Computed values

HISS run on Al3YO6, (100)-cut slab, thickness ≈ 10 Å, indices referred to the ordered cell, Lu substituted for the outermost Al finished: ionization potential = 2.82 eV
r2SCAN+SOC run on Pd6TiSr (space group P4/mmm), neutral Pd vacancy (next to 8 Pd and 4 Sr), 32 atoms per supercell, pure elements as reference (remark: doubtful: it includes the strain energy of another functional's geometry) finished: formation energy = 0.54 eV
PBEsol run on La2Ru3Fe (space group R-3m), neutral La-on-Fe antisite, 24-atom cell finished: density of states within about 0.4 eV of the Fermi level = 1.160 states/eV per atom, spin polarisation near the Fermi level = -13.76 %, net spin moment of the cell = 6.811 μB, largest spin moment on one atom = 2.206 μB
LDA run on vanadium, (111)-cut slab, thickness ≈ 8 Å, Ta substituted for the outermost V finished: theoretical band gap = 0.00 eV
BEEF-vdW run on L21 AlCo2Mn(110), 9.9 Å slab finished: work function = 4.89 eV
r2SCAN+D3(BJ)-ATM run on BaVO2H (space group P4/mmm) finished: density of states within about 0.4 eV of the Fermi level = 0.267 states/eV per atom, spin polarisation near the Fermi level = 99.85 %, largest spin moment on one atom = 1.574 μB
MACE-MPA-0 (machine-learned potential) run on Cu3PtCo3 (space group R3m) finished: shear modulus (Hill average) = 72.30 GPa, Young's modulus (Hill average) = 189.3 GPa, elastic constant C11 = 307.1 GPa, elastic constant C12 = 128.1 GPa, elastic constant C13 = 86.47 GPa, elastic constant C33 = 279.8 GPa
PBEsol run on TbScGe, (001) film, about 8 Å thick, with Er for the outermost Tb finished: work function = 2.44 eV